Computed values

r2SCAN+U predicts that Ca1 Co1 F6 Sr1 in P-31c (remark: without LO-TO splitting) has a highest-frequency Γ mode without LO–TO splitting of 458 cm⁻¹.